According to r2SCAN+D3(BJ)+SOC, ordered Hg₀.₂₅Zn₀.₇₅S₀.₂₅Te₀.₇₅ (P3m1, no. 156) (remark: doubtful: it includes the strain energy of another functional's geometry) has an E_form of -0.47 eV/atom.
At the r2SCAN meta-GGA level, BiSb₅Se₄S₂Te₃ (P1, no. 1) (remark: doubtful: it includes the strain energy of another functional's geometry) shows an E_form of -0.20 eV/atom.